First-principles data

Task: estimate the GGA-PBE result for the (10-11) surface plane of LiAg3 (P6_3/mmc, no. 194) (10.1 Å film).
Answer: work function φ 3.49 eV